formula, symmetry, system, theory, density of states within about 0.4 eV of the Fermi level [states/eV per atom]
Ta6Pd7, "R-3m, no. 166", using the Ta6Ni7 cell parameters, LDA, 0.782